Calculated properties

Cs$_{2}$MgHg$_{2}$S$_{4}$(001) (#72) was studied in r²SCAN+rVV10, where its surface energy γ equals 0.39 J/m2.
Na2CS3 (C2/c) was studied in r²SCAN+rVV10, where its crystal density equals 2.06 g cm⁻³, its energy above the lowest-energy combination of other phases equals 103 meV per atom and its cohesive energy equals 3.79 eV/atom.
Ba4GeSe2 (I-42d) (no spin) was studied in DFT-r2SCAN, where its crystal density equals 5.13 g cm⁻³ and its cohesive energy equals 4.03 eV/atom.
W$_{3}$Sb$_{2}$O$_{12}$ (#155) was studied in r²SCAN+U+rVV10, where its formation enthalpy equals -1.96 eV/atom.
Within DFT-r2SCAN, the (101) surface of Ba3GeO5 (I4/mcm) is found to have a surface energy γ of 0.74 J/m2.
La$_{8}$Ti$_{7}$IrNb$_{7}$WO$_{48}$ (#1) was studied in r²SCANh, where its calculated energy band gap equals 1.93 eV.
Within DFT-r2SCAN, V4Os (I4/m) is found to have a calculated energy band gap of 0.00 eV.
LiGa2ZrTa3O13 (P21) was studied in DFT-HSE06, where its formation enthalpy equals -2.70 eV/atom.
In the lab, ZnSe (F-43m) shows a band gap of 2.7 eV (zincblende, 298 K). Within DFT-HSE06, zinc-blende ZnSe (#216) is found to have a calculated energy band gap of 2.48 eV.
CsLiWSe$_{4}$ (#82) was studied in r²SCAN+rVV10, where its cell volume per atom equals 30.9 A^3/atom.
Na$_{2}$Li$_{2}$Sr$_{2}$CaSi$_{2}$N$_{6}$ (#1) was studied in DFT-r2SCAN, where its bulk modulus B equals 75 GPa.
Within r²SCAN+rVV10, W3Ga2Si4 (I4/mmm) is found to have a formation enthalpy of -0.17 eV/atom.
A Ge$_\text{Tl}$ center in Mg$_{2}$TlSn$_{2}$As$_{5}$ (#1) was studied in a hydrogen-like model (on r²SCAN's band mass) (remark: a hydrogen-like estimate), where its donor transition level below the conduction band minimum equals 0.01 eV and its trap depth of the deepest defect level, relative to the nearest band edge equals 0.01 eV.
Within r²SCAN+rVV10, CuPSe$_{2}$ (#15) is found to have a crystal density of 4.87 g cm⁻³, an energy above the lowest-energy combination of other phases of -30 meV per atom and a cohesive energy of 3.45 eV/atom.
tetragonal CaTiO$_{3}$ perovskite(100) was studied in r²SCAN+rVV10, where its ionisation energy equals 6.61 eV.
Within DFT-r2SCAN, ScCo$_{7}$Ga$_{16}$ (#139) is found to have a net spin moment of 0.13 μB/atom.
KGaH$_{3}$ (#14) was studied in DFT-r2SCAN, where its cell volume per atom equals 16.9 A^3/atom.
Within r²SCAN+U, LiTa(BO$_{3}$)$_{2}$ (#148) is found to have a crystal density of 5.16 g cm⁻³ and an energy above the lowest-energy combination of other phases of 61 meV per atom.
CsSc$_{16}$Hf$_{12}$B$_{6}$S$_{24}$ (#187) was studied in r²SCAN+rVV10, where its net spin moment equals 0.00 μB/atom.
SrCa$_{3}$Zr$_{16}$C$_{12}$N$_{8}$(0001) (#166) (alternative slab cut) was studied in DFT-r2SCAN, where its surface energy γ equals 2.76 J/m2.
Within DFT (LDA), Zr$_{2}$Ni$_{2}$InSb (#115) is found to have a cell volume per atom of 18.1 A^3/atom.
Within r²SCAN+rVV10, Ca$_{7}$PbSe$_{6}$S$_{2}$ (#123) is found to have a hydrogenic donor binding energy of 35.1 meV, an a$_{B}$* of a hydrogen-like donor of 12.7 Å and an ε$_{static}$ (point-charge screening) of 16.0.
AcSCl (#62) was studied in r²SCAN+rVV10, where its crystal density equals 6.05 g cm⁻³ and its cohesive energy equals 5.48 eV/atom.
Within HSE06, as a correction to r²SCAN+rVV10, CsGeBr$_{3}$(100) (#36) (remark: about 0.9 eV less on a face of like energy) is found to have an ionisation energy calculated with HSE06 of 4.98 eV and a depth of the HSE06 conduction band minimum below the vacuum level of 3.58 eV.
When GeO2 (phase not stated) is measured, the cohesive energy is 340.9 kcal/mol (atomization energy per formula unit). When GeO2 (α, tetragonal, P42/mnm) is measured, the density is 6.239 g/cm³ (293 K). Within DFT-r2SCAN, GeO$_{2}$ (#141) is found to have a crystal density of 5.60 g cm⁻³, an energy above the lowest-energy combination of other phases of 83 meV per atom and a cohesive energy of 4.92 eV/atom.
Sr$_{2}$Eu$_{2}$Te$_{3}$ (#166) was studied in r²SCAN+rVV10, where its bulk modulus B equals 29 GPa.
Within r²SCAN+rVV10, Ac$_{3}$P$_{2}$S (#71) is found to have a cell volume per atom of 30.1 A^3/atom.
Within DFT-PBEsol, SrZr4N5 (C2/m) is found to have a net spin moment of 0.00 μB/atom.
Nb$_{6}$Ni$_{16}$Ge$_{3}$As$_{4}$(101) (#139) (ISPIN = 1) was studied in DFT-r2SCAN, where its surface energy γ equals 1.74 J/m2.
CaPd$_{9}$Hg$_{2}$(301) (#69) was studied in DFT-r2SCAN, where its electron work function equals 4.46 eV.
Hf$_{4}$Ge$_{5}$Se$_{5}$ (#139) was studied in r²SCAN+rVV10, where its net spin moment equals 0.00 μB/atom.
Within DFT-r2SCAN, RbIO$_{3}$ (#160) is found to have an E$_{ST}$(h⁺) of 0.24 eV and a depth of the in-gap state of the self-trapped hole of 1.65 eV.